Calculated properties

[HSE06] HfZrO4 (Pc), complex of Al substituting for Zr and W substituting for Hf, polar orthorhombic phase, Hf and Zr in alternate (001) planes, charge 0, spin 1/2, about C1 symmetry, nucleus: W with 7 O at 1.91 to 2.25 Å, part of the defect and with the most spin (remark: transition-metal guests' couplings missed their lab check; much of the isotropic part may be the PAW potential's error; the PAW potential made test molecules' isotropic parts too large; the orbital term is left out, and may be large; the isotropic part lacks core polarization; in a test radical the isotropic part was over 25% off the all-electron value): ¹⁸³W hyperfine tensor principal value of smallest magnitude = -122 MHz, intermediate-magnitude principal value of A(¹⁸³W) = -170 MHz, A(¹⁸³W) principal value (largest in magnitude) = -250 MHz